crystal; case; theory; remark; reaction threshold energy from thermochemistry at 0 K [eV]
gas-phase dissociative electron attachment e⁻ + Ti(allyl)Cl3 → TiCl3 + allyl⁻; -; B2GP-PLYP-D3(BJ)//ωB97X-D3(BJ); not checked against measurements; 1.57
gas-phase ion-pair formation e⁻ + [Cu(iPr-amd)]2 → Cu(iPr-amd)⁺ + Cu(iPr-amd)⁻ (rearranged) + e⁻; iPr-amd: N,N'-diisopropylacetamidinato; B2GP-PLYP-D3(BJ)//ωB97X-D3(BJ); not checked against measurements; 10.49
the gas-phase ion-pair formation e⁻ + WOBr4 → WOBr3⁺ + Br⁻ + e⁻; -; r2SCAN-D4//ωB97X-D3(BJ); not checked against measurements; 6.60
the gas-phase ion-pair formation e⁻ + MoCl2Br3 → MoCl2Br2⁺ + Br⁻ + e⁻; -; r2SCAN-D4//ωB97X-D3(BJ); not checked against measurements; 6.51
gas-phase ion-pair formation e⁻ + FeCpH → FeCp⁺ + H⁻ + e⁻; -; PBE0-D3(BJ)//ωB97X-D3(BJ); not checked against measurements; 9.05
dissociative electron attachment to gas-phase AsF5 yielding F⁻ and AsF4; -; r2SCAN-D4//ωB97X-D3(BJ); not checked against measurements; 0.89
the gas-phase dissociative ionization e⁻ + Cu(OAc) → Cu + OAc⁺ (rearranged) + 2 e⁻; -; PBE0-D3(BJ)//ωB97X-D3(BJ); not checked against measurements; 11.04
gas-phase dissociative electron attachment e⁻ + SiH3CH2SiH2Me → CH3SiH2CH2SiH2⁻ + H; parent molecule: 1,3-disilabutane; B2GP-PLYP-D3(BJ)//ωB97X-D3(BJ); not checked against measurements; 2.54